Computed values

- KSr$_2$Cr$_4$P$_4$ (I4mm): r2SCAN+rVV10 calculated density 3.66 g/cm3, energy above the lowest-energy combination of other phases 15 meV atom⁻¹, cohesive energy 3.79 eV per atom, DOS at the Fermi level 0.50 per eV per atom
- Cu$_3$VTe$_4$ (copper vanadium telluride) (P3m1): r2SCAN+rVV10 calculated density 6.49 g/cm3, energy above the lowest-energy combination of other phases 130 meV atom⁻¹, cohesive energy 3.56 eV per atom, DOS at the Fermi level 0.77 per eV per atom
- Pt$_2$Ag (P$\bar{3}$m1): r2SCAN+D4 calculated density 17.66 g/cm3, energy above the lowest-energy combination of other phases 33 meV atom⁻¹, DOS at the Fermi level 0.93 per eV per atom
- Sn$_5$As$_6$ (R3m), no spin: r2SCAN calculated density 6.14 g/cm3, cohesive energy 3.05 eV per atom, DOS at the Fermi level 0.168 per eV per atom
- Na$_7$AgSi$_4$O$_{12}$ (P1): r2SCAN calculated density 3.08 g/cm3, energy above the lowest-energy combination of other phases 9 meV atom⁻¹, cohesive energy 5.06 eV per atom
- RbTl3V2O7 (P3m1): r2SCAN calculated density 6.30 g/cm3
- Ti$_2$Al$_2$N (R$\bar{3}$m): r2SCAN calculated density 3.91 g/cm3, cohesive energy 5.25 eV per atom, DOS at the Fermi level 0.537 per eV per atom
- MgTe (magnesium telluride) (P$\bar{3}$m1): r2SCAN+rVV10 calculated density 3.81 g/cm3, energy above the lowest-energy combination of other phases 66 meV atom⁻¹, cohesive energy 3.12 eV per atom; vs experimental value: MgTe (hexagonal, P63mc): density 3.86 g/cm³; MgTe (phase not stated): cohesive energy 571 kJ/mol (heats of formation)
- Bi12ZrO20 (I23): r2SCAN calculated density 8.96 g/cm3, energy above the lowest-energy combination of other phases 24 meV atom⁻¹, cohesive energy 4.21 eV per atom
- Mg$_2$Ir (I4/mmm): revTPSS calculated density 8.10 g/cm3, DOS at the Fermi level 0.31 per eV per atom
- BaYAgSeS$_2$ (P2$_1$/m): r2SCAN calculated density 5.08 g/cm3, energy above the lowest-energy combination of other phases 2 meV atom⁻¹, cohesive energy 4.80 eV per atom
- Hf$_4$TaN$_4$H (I4/m): PBEsol calculated density 14.26 g/cm3, energy above the lowest-energy combination of other phases 53 meV atom⁻¹, DOS at the Fermi level 0.21 per eV per atom
- Cu2CdO4 (I41/a): r2SCAN+U+rVV10 calculated density 6.84 g/cm3, energy above the lowest-energy combination of other phases -6 meV atom⁻¹
- K$_5$Nb$_{12}$O$_{32}$ (P2/m): r2SCAN calculated density 4.09 g/cm3, energy above the lowest-energy combination of other phases 16 meV atom⁻¹, cohesive energy 6.34 eV per atom, DOS at the Fermi level 0.10 per eV per atom
- CeZr$_2$C$_2$N (P4/nmm): PBEsol calculated density 7.29 g/cm3, energy above the lowest-energy combination of other phases 55 meV atom⁻¹, DOS at the Fermi level 0.49 per eV per atom
- Tl$_2$TiO$_5$ (C2/c): r2SCAN+rVV10 calculated density 8.76 g/cm3, energy above the lowest-energy combination of other phases 93 meV atom⁻¹, cohesive energy 4.70 eV per atom